Simulation summary

* amorphous In57Hf24Zn12Ga7 oxide: r2SCAN+rVV10 (remark: a learned potential made the glass) glass-limit thermal conductivity at 300 K from Cahill's formula 0.90 W m⁻¹ K⁻¹, Cahill-Pohl minimum thermal conductivity at high temperature 1.0 W m⁻¹ K⁻¹, longitudinal sound speed c_L 4.90 km s⁻¹, transverse sound speed c_T 2.44 km s⁻¹
* amorphous Si82Al10Ba8 oxynitride with 69% N: r2SCAN+rVV10 (remark: a learned potential made the glass) glass-limit thermal conductivity at 300 K from Cahill's formula 1.4 W m⁻¹ K⁻¹, Cahill-Pohl minimum thermal conductivity at high temperature 1.8 W m⁻¹ K⁻¹, longitudinal sound speed c_L 8.03 km s⁻¹, transverse sound speed c_T 4.63 km s⁻¹
* melt-quenched amorphous In-Zn-Sn-Ga-O (cation ratio In:Zn:Sn:Ga = 57:22:13:8): r2SCAN+rVV10 (remark: a learned potential made the glass) glass-limit thermal conductivity at 300 K from Cahill's formula 0.89 W m⁻¹ K⁻¹, Cahill-Pohl minimum thermal conductivity at high temperature 0.99 W m⁻¹ K⁻¹, longitudinal sound speed c_L 4.88 km s⁻¹, transverse sound speed c_T 2.48 km s⁻¹
* melt-quenched amorphous Nb-Ti-Ta-O (cation ratio Nb:Ti:Ta = 57:37:6): r2SCAN+rVV10 (remark: a learned potential made the glass) glass-limit thermal conductivity at 300 K from Cahill's formula 0.99 W m⁻¹ K⁻¹, Cahill-Pohl minimum thermal conductivity at high temperature 1.1 W m⁻¹ K⁻¹, longitudinal sound speed c_L 5.37 km s⁻¹, transverse sound speed c_T 2.91 km s⁻¹
* melt-quenched amorphous Si42O5.8N52.2: r2SCAN+rVV10 (remark: a learned potential made the glass) glass-limit thermal conductivity at 300 K from Cahill's formula 1.6 W m⁻¹ K⁻¹, Cahill-Pohl minimum thermal conductivity at high temperature 2.4 W m⁻¹ K⁻¹, longitudinal sound speed c_L 10.0 km s⁻¹, transverse sound speed c_T 5.74 km s⁻¹
* amorphous In51Zn49 oxide: r2SCAN+rVV10 (remark: a learned potential made the glass) glass-limit thermal conductivity at 300 K from Cahill's formula 0.88 W m⁻¹ K⁻¹, Cahill-Pohl minimum thermal conductivity at high temperature 0.98 W m⁻¹ K⁻¹, longitudinal sound speed c_L 4.91 km s⁻¹, transverse sound speed c_T 2.43 km s⁻¹
* melt-quenched amorphous S-Ge (39 at.% Ge, balance S): r2SCAN+rVV10 (remark: a learned potential made the glass; its conductivities tend to be high) glass-limit thermal conductivity at 300 K from Cahill's formula 0.41 W m⁻¹ K⁻¹, Cahill-Pohl minimum thermal conductivity at high temperature 0.42 W m⁻¹ K⁻¹, longitudinal sound speed c_L 3.12 km s⁻¹, transverse sound speed c_T 1.77 km s⁻¹
* melt-quenched amorphous S-Sb (22 at.% Sb, balance S): r2SCAN+rVV10 (remark: a learned potential made the glass; its conductivities tend to be high) glass-limit thermal conductivity at 300 K from Cahill's formula 0.31 W m⁻¹ K⁻¹, Cahill-Pohl minimum thermal conductivity at high temperature 0.32 W m⁻¹ K⁻¹, longitudinal sound speed c_L 2.50 km s⁻¹, transverse sound speed c_T 1.33 km s⁻¹
* melt-quenched amorphous Zr-Ti-Nb-O (cation ratio Zr:Ti:Nb = 43:38:19): r2SCAN+rVV10 (remark: a learned potential made the glass) glass-limit thermal conductivity at 300 K from Cahill's formula 1.1 W m⁻¹ K⁻¹, Cahill-Pohl minimum thermal conductivity at high temperature 1.3 W m⁻¹ K⁻¹, longitudinal sound speed c_L 5.86 km s⁻¹, transverse sound speed c_T 3.11 km s⁻¹
* melt-quenched amorphous Hf30.6La8.6O34N26.7: r2SCAN+rVV10 (remark: a learned potential made the glass) glass-limit thermal conductivity at 300 K from Cahill's formula 0.81 W m⁻¹ K⁻¹, Cahill-Pohl minimum thermal conductivity at high temperature 0.89 W m⁻¹ K⁻¹, longitudinal sound speed c_L 4.63 km s⁻¹, transverse sound speed c_T 2.36 km s⁻¹
* melt-quenched amorphous Si21.5O54.8Na23.7: r2SCAN+rVV10 (remark: a learned potential made the glass; the cells have voids) glass-limit thermal conductivity at 300 K from Cahill's formula 0.89 W m⁻¹ K⁻¹, Cahill-Pohl minimum thermal conductivity at high temperature 0.99 W m⁻¹ K⁻¹, longitudinal sound speed c_L 4.88 km s⁻¹, transverse sound speed c_T 2.80 km s⁻¹
* melt-quenched amorphous SiC19 (mass density 2.289 g cm⁻³): r2SCAN+rVV10 (remark: a learned potential made the glass) glass-limit thermal conductivity at 300 K from Cahill's formula 1.7 W m⁻¹ K⁻¹, Cahill-Pohl minimum thermal conductivity at high temperature 3.1 W m⁻¹ K⁻¹, longitudinal sound speed c_L 11.5 km s⁻¹, transverse sound speed c_T 6.53 km s⁻¹